At the transition-state theory with Eckart tunneling on r2SCAN-D4//ωB97X-D3(BJ) level, the gas-phase abstraction Ru(cymene)(chd) + H → Ru(cyclo[C(C(CH3)2)CHCHC(CH3)CHCH])(chd) + H2 (chd: 1,3-cyclohexadiene, cymene: p-cymene) (remark: not checked against measurements) shows a log₁₀ of the rate coefficient in cm³ molecule⁻¹ s⁻¹ at 100 °C in the high-pressure limit of -9.5, a log₁₀ of the rate coefficient in cm³ molecule⁻¹ s⁻¹ at 200 °C in the high-pressure limit of -9.7, a log₁₀ of the rate coefficient in cm³ molecule⁻¹ s⁻¹ at 300 °C in the high-pressure limit of -9.8 and a log₁₀ of the rate coefficient in cm³ molecule⁻¹ s⁻¹ at 400 °C in the high-pressure limit of -9.8. At the transition-state theory with Eckart tunneling on PW6B95-D3(BJ)//ωB97X-D3(BJ) level, the gas-phase reaction SiCl3(CH2CH2CH3) + SiH(OSiH3)3 → SiHCl2(CH2CH2CH3) + SiCl(OSiH3)3 (second reactant: a molecular model of a hydride; surface modeled: silica) (remark: not checked against measurements) shows a log₁₀ of the rate coefficient in cm³ molecule⁻¹ s⁻¹ at 100 °C in the high-pressure limit of -38.8, a log₁₀ of the rate coefficient in cm³ molecule⁻¹ s⁻¹ at 200 °C in the high-pressure limit of -34.1, a log₁₀ of the rate coefficient in cm³ molecule⁻¹ s⁻¹ at 300 °C in the high-pressure limit of -31.0 and a log₁₀ of the rate coefficient in cm³ molecule⁻¹ s⁻¹ at 400 °C in the high-pressure limit of -28.7. According to transition-state theory with Eckart tunneling on r2SCAN-D4//ωB97X-D3(BJ), the gas-phase silylation reaction Ga(C2H5)3 + Si2H6 → Ga(C2H5)2(SiH3) + SiH3CH2CH3 (remark: not checked against measurements) has a log₁₀ of the rate coefficient in cm³ molecule⁻¹ s⁻¹ at 100 °C in the high-pressure limit of -31.2, a log₁₀ of the rate coefficient in cm³ molecule⁻¹ s⁻¹ at 200 °C in the high-pressure limit of -27.8, a log₁₀ of the rate coefficient in cm³ molecule⁻¹ s⁻¹ at 300 °C in the high-pressure limit of -25.6 and a log₁₀ of the rate coefficient in cm³ molecule⁻¹ s⁻¹ at 400 °C in the high-pressure limit of -24.0. At the transition-state theory with Eckart tunneling on r2SCAN-D4//ωB97X-D3(BJ) level, the gas-phase protolysis Ti(N(CH3)2)4 + CH3OH → Ti(N(CH3)2)3(CH3O) + HN(CH3)2 (remark: the same calculation in ωB97M-V missed its lab check on rates; overstated, as the saddle lies below the reactants) shows a log₁₀ of the rate coefficient in cm³ molecule⁻¹ s⁻¹ at 100 °C in the high-pressure limit of -13.8, a log₁₀ of the rate coefficient in cm³ molecule⁻¹ s⁻¹ at 200 °C in the high-pressure limit of -14.0, a log₁₀ of the rate coefficient in cm³ molecule⁻¹ s⁻¹ at 300 °C in the high-pressure limit of -14.1 and a log₁₀ of the rate coefficient in cm³ molecule⁻¹ s⁻¹ at 400 °C in the high-pressure limit of -14.2. At the transition-state theory with Eckart tunneling on PBE0-D3(BJ)//ωB97X-D3(BJ) level, the gas-phase silylation reaction RhCl(CO)2 + Si2Cl6 → Rh(SiCl3)(CO)2 + SiCl4 (remark: not checked against measurements; overstated, as the saddle lies below the reactants) shows a log₁₀ of the rate coefficient in cm³ molecule⁻¹ s⁻¹ at 100 °C in the high-pressure limit of -14.9, a log₁₀ of the rate coefficient in cm³ molecule⁻¹ s⁻¹ at 200 °C in the high-pressure limit of -15.1, a log₁₀ of the rate coefficient in cm³ molecule⁻¹ s⁻¹ at 300 °C in the high-pressure limit of -15.2 and a log₁₀ of the rate coefficient in cm³ molecule⁻¹ s⁻¹ at 400 °C in the high-pressure limit of -15.3. According to transition-state theory with Eckart tunneling on PW6B95-D3(BJ)//ωB97X-D3(BJ), the gas-phase silylation WO2Cl2 + SiH4 → WO2(SiH3)Cl + HCl (remark: not checked against measurements) has a log₁₀ of the rate coefficient in cm³ molecule⁻¹ s⁻¹ at 100 °C in the high-pressure limit of -36.2, a log₁₀ of the rate coefficient in cm³ molecule⁻¹ s⁻¹ at 200 °C in the high-pressure limit of -31.2, a log₁₀ of the rate coefficient in cm³ molecule⁻¹ s⁻¹ at 300 °C in the high-pressure limit of -27.9 and a log₁₀ of the rate coefficient in cm³ molecule⁻¹ s⁻¹ at 400 °C in the high-pressure limit of -25.5. According to transition-state theory with Eckart tunneling on CCSD(T)//ωB97X-D3(BJ), gas-phase abstraction from SiH2Cl2 by CF3 to form SiHCl2 and CHF3 (remark: this method's rates of abstraction were about tenfold off measurements) has a log₁₀ of the rate coefficient in cm³ molecule⁻¹ s⁻¹ at 100 °C in the high-pressure limit of -16.7, a log₁₀ of the rate coefficient in cm³ molecule⁻¹ s⁻¹ at 200 °C in the high-pressure limit of -16.0, a log₁₀ of the rate coefficient in cm³ molecule⁻¹ s⁻¹ at 300 °C in the high-pressure limit of -15.5 and a log₁₀ of the rate coefficient in cm³ molecule⁻¹ s⁻¹ at 400 °C in the high-pressure limit of -15.1. According to transition-state theory with Eckart tunneling on r2SCAN-D4//ωB97X-D3(BJ), the gas-phase ligand exchange Cu(iPr-amd) + SiH3N(CH3)2 → Cu(N(CH3)2) + SiH3N(C(CH3)(NCH(CH3)2))(CH(CH3)2) (iPr-amd: N,N'-diisopropylacetamidinate) (remark: not checked against measurements; in ωB97M-V at 300 °C it's limited by the products' separation, so only an upper bound; overstated, as the saddle lies below the reactants) has a log₁₀ of the rate coefficient in cm³ molecule⁻¹ s⁻¹ at 100 °C in the high-pressure limit of -20.4, a log₁₀ of the rate coefficient in cm³ molecule⁻¹ s⁻¹ at 200 °C in the high-pressure limit of -18.1, a log₁₀ of the rate coefficient in cm³ molecule⁻¹ s⁻¹ at 300 °C in the high-pressure limit of -16.6 and a log₁₀ of the rate coefficient in cm³ molecule⁻¹ s⁻¹ at 400 °C in the high-pressure limit of -15.6. According to transition-state theory with Eckart tunneling on PBE0-D3(BJ)//ωB97X-D3(BJ), the gas-phase reaction HfCpCl3 + SiH3NHSiH3 → Hf(N(SiH3)2)Cl3 + CpH (second reactant: a molecular model of an imide bridge; surface modeled: silicon nitride) (remark: not checked against measurements; another of the model's groups binds in the highest saddle, which may lie too low) has a log₁₀ of the rate coefficient in cm³ molecule⁻¹ s⁻¹ at 100 °C in the high-pressure limit of -31.6, a log₁₀ of the rate coefficient in cm³ molecule⁻¹ s⁻¹ at 200 °C in the high-pressure limit of -28.5, a log₁₀ of the rate coefficient in cm³ molecule⁻¹ s⁻¹ at 300 °C in the high-pressure limit of -26.4 and a log₁₀ of the rate coefficient in cm³ molecule⁻¹ s⁻¹ at 400 °C in the high-pressure limit of -24.8. According to transition-state theory with Eckart tunneling on PW6B95-D3(BJ)//ωB97X-D3(BJ), the gas-phase ligand exchange via proton transfer Zn(C2H5)2 + CH3CH(CH3)OH → Zn(CH3CH(CH3)O)(C2H5) + C2H6 (remark: the same calculation in ωB97M-V missed its lab check on rates) has a log₁₀ of the rate coefficient in cm³ molecule⁻¹ s⁻¹ at 100 °C in the high-pressure limit of -23.6, a log₁₀ of the rate coefficient in cm³ molecule⁻¹ s⁻¹ at 200 °C in the high-pressure limit of -22.1, a log₁₀ of the rate coefficient in cm³ molecule⁻¹ s⁻¹ at 300 °C in the high-pressure limit of -21.0 and a log₁₀ of the rate coefficient in cm³ molecule⁻¹ s⁻¹ at 400 °C in the high-pressure limit of -20.3. According to transition-state theory with Eckart tunneling on ωB97M-V//ωB97X-D3(BJ), the gas-phase reaction MoO2Cl2 + HCOOH → MoO2(HCOO)Cl + HCl (remark: this method missed its lab check on rates) has a log₁₀ of the rate coefficient in cm³ molecule⁻¹ s⁻¹ at 100 °C in the high-pressure limit of -18.6, a log₁₀ of the rate coefficient in cm³ molecule⁻¹ s⁻¹ at 200 °C in the high-pressure limit of -17.7, a log₁₀ of the rate coefficient in cm³ molecule⁻¹ s⁻¹ at 300 °C in the high-pressure limit of -17.2 and a log₁₀ of the rate coefficient in cm³ molecule⁻¹ s⁻¹ at 400 °C in the high-pressure limit of -16.7. According to transition-state theory with Eckart tunneling on PBE0-D3(BJ)//ωB97X-D3(BJ), the gas-phase reaction HfI4 + SiCl(OSiH3)3 → HfClI3 + SiI(OSiH3)3 (second reactant: a molecular model of a chloride; surface modeled: silica) (remark: not checked against measurements; another of the model's groups binds in the highest saddle, which may lie too low) has a log₁₀ of the rate coefficient in cm³ molecule⁻¹ s⁻¹ at 100 °C in the high-pressure limit of -26.1, a log₁₀ of the rate coefficient in cm³ molecule⁻¹ s⁻¹ at 200 °C in the high-pressure limit of -24.2, a log₁₀ of the rate coefficient in cm³ molecule⁻¹ s⁻¹ at 300 °C in the high-pressure limit of -22.9 and a log₁₀ of the rate coefficient in cm³ molecule⁻¹ s⁻¹ at 400 °C in the high-pressure limit of -22.0. According to transition-state theory with Eckart tunneling on ωB97M-V//ωB97X-D3(BJ), the gas-phase reaction WOF4 + HI → WOF3I + HF (remark: this method missed its lab check on rates) has a log₁₀ of the rate coefficient in cm³ molecule⁻¹ s⁻¹ at 100 °C in the high-pressure limit of -22.1, a log₁₀ of the rate coefficient in cm³ molecule⁻¹ s⁻¹ at 200 °C in the high-pressure limit of -20.2, a log₁₀ of the rate coefficient in cm³ molecule⁻¹ s⁻¹ at 300 °C in the high-pressure limit of -18.9 and a log₁₀ of the rate coefficient in cm³ molecule⁻¹ s⁻¹ at 400 °C in the high-pressure limit of -18.0. At the transition-state theory with Eckart tunneling on ωB97M-V//ωB97X-D3(BJ) level, the gas-phase abstraction TiBr4 + H → TiBr3 + HBr (remark: not checked against measurements) shows a log₁₀ of the rate coefficient in cm³ molecule⁻¹ s⁻¹ at 100 °C in the high-pressure limit of -12.8, a log₁₀ of the rate coefficient in cm³ molecule⁻¹ s⁻¹ at 200 °C in the high-pressure limit of -12.1, a log₁₀ of the rate coefficient in cm³ molecule⁻¹ s⁻¹ at 300 °C in the high-pressure limit of -11.6 and a log₁₀ of the rate coefficient in cm³ molecule⁻¹ s⁻¹ at 400 °C in the high-pressure limit of -11.3. According to transition-state theory with Eckart tunneling on r2SCAN-D4//ωB97X-D3(BJ), the gas-phase reaction MoF6 + HI → MoF5I + HF (remark: the same calculation in ωB97M-V missed its lab check on rates) has a log₁₀ of the rate coefficient in cm³ molecule⁻¹ s⁻¹ at 100 °C in the high-pressure limit of -25.3, a log₁₀ of the rate coefficient in cm³ molecule⁻¹ s⁻¹ at 200 °C in the high-pressure limit of -22.7, a log₁₀ of the rate coefficient in cm³ molecule⁻¹ s⁻¹ at 300 °C in the high-pressure limit of -20.9 and a log₁₀ of the rate coefficient in cm³ molecule⁻¹ s⁻¹ at 400 °C in the high-pressure limit of -19.6. According to transition-state theory with Eckart tunneling on ωB97M-V//ωB97X-D3(BJ), H + RhCl(PF3)2 → HCl + Rh(PF3)2 (abstraction, gas phase) (remark: not checked against measurements; in ωB97M-V at 300 °C it's limited by collisions, so only an upper bound; part of the path wasn't followed, so the barrier may be higher; overstated, as the saddle lies below the reactants) has a log₁₀ of the rate coefficient in cm³ molecule⁻¹ s⁻¹ at 100 °C in the high-pressure limit of -8.7, a log₁₀ of the rate coefficient in cm³ molecule⁻¹ s⁻¹ at 200 °C in the high-pressure limit of -8.6, a log₁₀ of the rate coefficient in cm³ molecule⁻¹ s⁻¹ at 300 °C in the high-pressure limit of -8.6 and a log₁₀ of the rate coefficient in cm³ molecule⁻¹ s⁻¹ at 400 °C in the high-pressure limit of -8.5. At the transition-state theory with Eckart tunneling on PBE0-D3(BJ)//ωB97X-D3(BJ) level, the gas-phase ligand exchange WCl6 + SiH2I2 → WCl5I + SiH2ClI (remark: not checked against measurements) shows a log₁₀ of the rate coefficient in cm³ molecule⁻¹ s⁻¹ at 100 °C in the high-pressure limit of -34.2, a log₁₀ of the rate coefficient in cm³ molecule⁻¹ s⁻¹ at 200 °C in the high-pressure limit of -30.2, a log₁₀ of the rate coefficient in cm³ molecule⁻¹ s⁻¹ at 300 °C in the high-pressure limit of -27.5 and a log₁₀ of the rate coefficient in cm³ molecule⁻¹ s⁻¹ at 400 °C in the high-pressure limit of -25.6. At the transition-state theory with Eckart tunneling on PW6B95-D3(BJ)//ωB97X-D3(BJ) level, the gas-phase reaction HfI4 + N2H4 → Hf(NH2NH)I3 + HI (remark: the same calculation in ωB97M-V missed its lab check on rates) shows a log₁₀ of the rate coefficient in cm³ molecule⁻¹ s⁻¹ at 100 °C in the high-pressure limit of -13.9, a log₁₀ of the rate coefficient in cm³ molecule⁻¹ s⁻¹ at 200 °C in the high-pressure limit of -13.8, a log₁₀ of the rate coefficient in cm³ molecule⁻¹ s⁻¹ at 300 °C in the high-pressure limit of -13.8 and a log₁₀ of the rate coefficient in cm³ molecule⁻¹ s⁻¹ at 400 °C in the high-pressure limit of -13.7. According to transition-state theory with Eckart tunneling on PBE0-D3(BJ)//ωB97X-D3(BJ), the vapor-phase conversion of W(CO)5 into WH(CH3O)(CO)5 via CH3OH oxidative addition (remark: the same calculation in ωB97M-V missed its lab check on rates; may be far slower at low pressure) has a log₁₀ of the rate coefficient in cm³ molecule⁻¹ s⁻¹ at 100 °C in the high-pressure limit of -24.7, a log₁₀ of the rate coefficient in cm³ molecule⁻¹ s⁻¹ at 200 °C in the high-pressure limit of -22.4, a log₁₀ of the rate coefficient in cm³ molecule⁻¹ s⁻¹ at 300 °C in the high-pressure limit of -20.9 and a log₁₀ of the rate coefficient in cm³ molecule⁻¹ s⁻¹ at 400 °C in the high-pressure limit of -19.8. According to transition-state theory with Eckart tunneling on r2SCAN-D4//ωB97X-D3(BJ), the gas-phase ligand exchange Al(CH3CH(CH3)O)(CH3)2 + SiH2Cl2 → Al(CH3CH(CH3)O)(CH3)Cl + SiH2ClCH3 (remark: not checked against measurements) has a log₁₀ of the rate coefficient in cm³ molecule⁻¹ s⁻¹ at 100 °C in the high-pressure limit of -25.3, a log₁₀ of the rate coefficient in cm³ molecule⁻¹ s⁻¹ at 200 °C in the high-pressure limit of -23.4, a log₁₀ of the rate coefficient in cm³ molecule⁻¹ s⁻¹ at 300 °C in the high-pressure limit of -22.1 and a log₁₀ of the rate coefficient in cm³ molecule⁻¹ s⁻¹ at 400 °C in the high-pressure limit of -21.2. According to transition-state theory with Eckart tunneling on PW6B95-D3(BJ)//ωB97X-D3(BJ), the bimolecular gas-phase addition step SiH4 + MoOF4 → Mo(SiH3)(OH)F4 (remark: not checked against measurements; may be far slower at low pressure) has a log₁₀ of the rate coefficient in cm³ molecule⁻¹ s⁻¹ at 100 °C in the high-pressure limit of -43.4, a log₁₀ of the rate coefficient in cm³ molecule⁻¹ s⁻¹ at 200 °C in the high-pressure limit of -37.0, a log₁₀ of the rate coefficient in cm³ molecule⁻¹ s⁻¹ at 300 °C in the high-pressure limit of -32.8 and a log₁₀ of the rate coefficient in cm³ molecule⁻¹ s⁻¹ at 400 °C in the high-pressure limit of -29.7. According to transition-state theory with Eckart tunneling on PW6B95-D3(BJ)//ωB97X-D3(BJ), the gas-phase ligand exchange SiHCl3 + BCl3 → SiCl4 + BHCl2 (remark: not checked against measurements) has a log₁₀ of the rate coefficient in cm³ molecule⁻¹ s⁻¹ at 100 °C in the high-pressure limit of -30.3, a log₁₀ of the rate coefficient in cm³ molecule⁻¹ s⁻¹ at 200 °C in the high-pressure limit of -27.0, a log₁₀ of the rate coefficient in cm³ molecule⁻¹ s⁻¹ at 300 °C in the high-pressure limit of -24.8 and a log₁₀ of the rate coefficient in cm³ molecule⁻¹ s⁻¹ at 400 °C in the high-pressure limit of -23.2. According to transition-state theory with Eckart tunneling on PW6B95-D3(BJ)//ωB97X-D3(BJ), the gas-phase reaction Si(CH3)3(N(CH3)2) + cyclo[NHSiH2NHSiH2] → Si(CH3)3(NHSiH2NHSiH2N(CH3)2) (second reactant: a molecular model of a silazane ring of two Si; surface modeled: silicon nitride) (remark: not checked against measurements; a structure keeps a stray imaginary mode) has a log₁₀ of the rate coefficient in cm³ molecule⁻¹ s⁻¹ at 100 °C in the high-pressure limit of -23.8, a log₁₀ of the rate coefficient in cm³ molecule⁻¹ s⁻¹ at 200 °C in the high-pressure limit of -22.4, a log₁₀ of the rate coefficient in cm³ molecule⁻¹ s⁻¹ at 300 °C in the high-pressure limit of -21.5 and a log₁₀ of the rate coefficient in cm³ molecule⁻¹ s⁻¹ at 400 °C in the high-pressure limit of -20.8. At the transition-state theory with Eckart tunneling on PBE0-D3(BJ)//ωB97X-D3(BJ) level, the ligand redistribution ReCl5(g) + Si2H6(g) → ReHCl4(g) + SiH3SiH2Cl(g) (remark: not checked against measurements; strong spin-orbit coupling is left out) shows a log₁₀ of the rate coefficient in cm³ molecule⁻¹ s⁻¹ at 100 °C in the high-pressure limit of -19.9, a log₁₀ of the rate coefficient in cm³ molecule⁻¹ s⁻¹ at 200 °C in the high-pressure limit of -18.7, a log₁₀ of the rate coefficient in cm³ molecule⁻¹ s⁻¹ at 300 °C in the high-pressure limit of -17.9 and a log₁₀ of the rate coefficient in cm³ molecule⁻¹ s⁻¹ at 400 °C in the high-pressure limit of -17.4. At the transition-state theory with Eckart tunneling on r2SCAN-D4//ωB97X-D3(BJ) level, the Rh(CH2CHCH2)2(N(CH3)2) + SiH3CH2CHCH2 product channel of the gas-phase Rh(CH2CHCH2)3 + SiH3N(CH3)2 reaction (remark: not checked against measurements) shows a log₁₀ of the rate coefficient in cm³ molecule⁻¹ s⁻¹ at 100 °C in the high-pressure limit of -34.6, a log₁₀ of the rate coefficient in cm³ molecule⁻¹ s⁻¹ at 200 °C in the high-pressure limit of -31.0, a log₁₀ of the rate coefficient in cm³ molecule⁻¹ s⁻¹ at 300 °C in the high-pressure limit of -28.6 and a log₁₀ of the rate coefficient in cm³ molecule⁻¹ s⁻¹ at 400 °C in the high-pressure limit of -26.9. According to transition-state theory with Eckart tunneling on r2SCAN-D4//ωB97X-D3(BJ), the gas-phase oxygen transfer Ir(acac)(CO)2 + N2O → IrO(acac)(CO)2 + N2 (acac: acetylacetonate) (remark: the same calculation in ωB97M-V missed its lab check on rates) has a log₁₀ of the rate coefficient in cm³ molecule⁻¹ s⁻¹ at 100 °C in the high-pressure limit of -35.0, a log₁₀ of the rate coefficient in cm³ molecule⁻¹ s⁻¹ at 200 °C in the high-pressure limit of -30.3, a log₁₀ of the rate coefficient in cm³ molecule⁻¹ s⁻¹ at 300 °C in the high-pressure limit of -27.2 and a log₁₀ of the rate coefficient in cm³ molecule⁻¹ s⁻¹ at 400 °C in the high-pressure limit of -25.0. According to transition-state theory with Eckart tunneling on ωB97M-V//ωB97X-D3(BJ), the bimolecular gas-phase addition step SiH4 + MoO2F2 → Mo(SiH3O)(OH)F2 (remark: not checked against measurements; needs a change of spin, so may be far slower; may be far slower at low pressure; a path in another spin may be far faster) has a decadic logarithm of the infinite-pressure rate coefficient in cm³ s⁻¹ molecule⁻¹ for the singlet route at 100 °C of -37.6, a decadic logarithm of the infinite-pressure rate coefficient in cm³ s⁻¹ molecule⁻¹ for the singlet route at 200 °C of -32.6, a decadic logarithm of the infinite-pressure rate coefficient in cm³ s⁻¹ molecule⁻¹ for the singlet route at 300 °C of -29.2 and a decadic logarithm of the infinite-pressure rate coefficient in cm³ s⁻¹ molecule⁻¹ for the singlet route at 400 °C of -26.8. At the transition-state theory with Eckart tunneling on PBE0-D3(BJ)//ωB97X-D3(BJ) level, the gas-phase reaction SiCl3(CH2CH2CH3) + Si(O)(OSiH3)3 → SiCl3(CH2CH2CH2) + Si(OH)(OSiH3)3 (second reactant: a molecular model of a non-bridging oxygen, which is an Si-O radical; surface modeled: silica) (remark: not checked against measurements; overstated, as the saddle lies below the reactants) shows a log₁₀ of the rate coefficient in cm³ molecule⁻¹ s⁻¹ at 100 °C in the high-pressure limit of -13.7, a log₁₀ of the rate coefficient in cm³ molecule⁻¹ s⁻¹ at 200 °C in the high-pressure limit of -14.5, a log₁₀ of the rate coefficient in cm³ molecule⁻¹ s⁻¹ at 300 °C in the high-pressure limit of -15.0 and a log₁₀ of the rate coefficient in cm³ molecule⁻¹ s⁻¹ at 400 °C in the high-pressure limit of -15.4. At the transition-state theory with Eckart tunneling on r2SCAN-D4//ωB97X-D3(BJ) level, the gas-phase reaction Si(OCH3)3(CH2CH2CH3) + SiH(OSiH3)3 → SiH(OCH3)2(CH2CH2CH3) + Si(OCH3)(OSiH3)3 (second reactant: a molecular model of a hydride; surface modeled: silica) (remark: not checked against measurements) shows a log₁₀ of the rate coefficient in cm³ molecule⁻¹ s⁻¹ at 100 °C in the high-pressure limit of -28.0, a log₁₀ of the rate coefficient in cm³ molecule⁻¹ s⁻¹ at 200 °C in the high-pressure limit of -25.7, a log₁₀ of the rate coefficient in cm³ molecule⁻¹ s⁻¹ at 300 °C in the high-pressure limit of -24.2 and a log₁₀ of the rate coefficient in cm³ molecule⁻¹ s⁻¹ at 400 °C in the high-pressure limit of -23.1. At the transition-state theory with Eckart tunneling on PW6B95-D3(BJ)//ωB97X-D3(BJ) level, the gas-phase silylation Co(CH2CHCH2)(CO)3 + SiH2Cl2 → Co(SiHCl2)(CO)3 + CH3CHCH2 (remark: not checked against measurements; part of the path wasn't followed, so the barrier may be higher) shows a log₁₀ of the rate coefficient in cm³ molecule⁻¹ s⁻¹ at 100 °C in the high-pressure limit of -26.5, a log₁₀ of the rate coefficient in cm³ molecule⁻¹ s⁻¹ at 200 °C in the high-pressure limit of -24.1, a log₁₀ of the rate coefficient in cm³ molecule⁻¹ s⁻¹ at 300 °C in the high-pressure limit of -22.5 and a log₁₀ of the rate coefficient in cm³ molecule⁻¹ s⁻¹ at 400 °C in the high-pressure limit of -21.3. At the transition-state theory with Eckart tunneling on CCSD(T)//ωB97X-D3(BJ) level, the gas-phase silylation reaction ZrF4 + SiH4 → Zr(SiH3)F3 + HF (remark: not checked against measurements; its basis overbinds saddles with such heavy atoms, so the barrier is probably too low) shows a log₁₀ of the rate coefficient in cm³ molecule⁻¹ s⁻¹ at 100 °C in the high-pressure limit of -41.2, a log₁₀ of the rate coefficient in cm³ molecule⁻¹ s⁻¹ at 200 °C in the high-pressure limit of -35.0, a log₁₀ of the rate coefficient in cm³ molecule⁻¹ s⁻¹ at 300 °C in the high-pressure limit of -30.9 and a log₁₀ of the rate coefficient in cm³ molecule⁻¹ s⁻¹ at 400 °C in the high-pressure limit of -28.0. At the transition-state theory with Eckart tunneling on PBE0-D3(BJ)//ωB97X-D3(BJ) level, the gas-phase addition MoO2F2 + SiH2Cl2 → MoO(SiH2ClO)ClF2 (remark: not checked against measurements; may be far slower at low pressure) shows a log₁₀ of the rate coefficient in cm³ molecule⁻¹ s⁻¹ at 100 °C in the high-pressure limit of -22.6, a log₁₀ of the rate coefficient in cm³ molecule⁻¹ s⁻¹ at 200 °C in the high-pressure limit of -21.0, a log₁₀ of the rate coefficient in cm³ molecule⁻¹ s⁻¹ at 300 °C in the high-pressure limit of -20.0 and a log₁₀ of the rate coefficient in cm³ molecule⁻¹ s⁻¹ at 400 °C in the high-pressure limit of -19.2.